Crystal & Symmetry & Case & Method & Remark & Result \\
\hline
Si$_2$CGe & P3m1 & - & GFN1-xTB (tight binding) & - & mean density of states in a window of roughly ±0.2 eV centred on E$_F$ 0.059 states/eV per atom \\
LaFeGa$_5$ & P4/mmm & - & DFT-LDA & not the ground state; doubtful & mean density of states in a window of roughly ±0.2 eV centred on E$_F$ 0.470 states/eV per atom \\
LaRu2B2 & I4/mmm & - & rMS-RPBEl & - & mean density of states in a window of roughly ±0.2 eV centred on E$_F$ 0.476 states/eV per atom \\
LaPdAl & P-6m2 & on the lattice of LaPdGa & BEEF-vdW & - & mean density of states in a window of roughly ±0.2 eV centred on E$_F$ 0.911 states/eV per atom; average electron speed at the Fermi level 4.032 10⁵ m/s \\
ZrGa2Si & P4/mmm & on the lattice of ZrGa2Al & HSE06 hybrid DFT & - & mean density of states in a window of roughly ±0.2 eV centred on E$_F$ 0.407 states/eV per atom \\
rock-salt scandium phosphide & - & - & DFT-LDA & - & mean density of states in a window of roughly ±0.2 eV centred on E$_F$ 0.134 states/eV per atom \\
CaAl$_4$ & I4/mmm & - & DFT-LDA & - & mean density of states in a window of roughly ±0.2 eV centred on E$_F$ 0.341 states/eV per atom \\
Pd$_3$Cu$_2$Ge & Cmmm & -2% uniaxial deformation along [010] & HSE06 hybrid DFT & - & mean density of states in a window of roughly ±0.2 eV centred on E$_F$ 0.201 states/eV per atom; strain energy 1.941 meV atom⁻¹; uniaxial stress (tension positive) -2.159 GPa \\
Sr$_2$Cd$_2$SiGe & P4mm & in the unit cell of Sr$_2$Mg$_2$SiGe & optPBE-vdW & - & mean density of states in a window of roughly ±0.2 eV centred on E$_F$ 0.219 states/eV per atom \\
Hf$_4$AgCu & P4/mmm & - & BLYP & - & mean density of states in a window of roughly ±0.2 eV centred on E$_F$ 0.542 states/eV per atom \\
SrIrGa$_3$ & I4mm & - & r2SCAN meta-GGA & - & mean density of states in a window of roughly ±0.2 eV centred on E$_F$ 0.471 states/eV per atom; intraband plasma frequency ω$_p$ (isotropic average) 5.257 eV; basal-plane Drude plasma energy ħω_p 5.642 eV; Drude plasma energy ħω_p along the c axis 4.386 eV; ρ × λ (directional average) 12.62 10⁻¹⁶ Ω m²; in-plane ρ$_0$ × λ (⊥ c) 10.85 10⁻¹⁶ Ω m² \\
Ca$_2$FeCo$_3$Si$_2$P$_2$ & C2 & under biaxial strain of +1.2% in the (001) plane & mTASK & - & mean density of states in a window of roughly ±0.2 eV centred on E$_F$ 0.409 states/eV per atom \\